Formula, Case, Theory, "Average dynamical charge of Gd, Born (transverse) [e]", "Average dynamical charge of Hf, Born (transverse) [e]", "Average dynamical charge of Zr, Born (transverse) [e]", "Average dynamical charge of O, Born (transverse) [e]"
"P21/c Hf₀.₇₅Zr₀.₂₅O₂ with 6.25% of the cations replaced by Gd, charge-balanced by O vacancies at 1.56% site concentration", "fully relaxed, single Hf₂₃Zr₇Gd₂O₆₃ SQS", r2SCAN+rVV10, 3.93, 5.13, 5.21, -2.57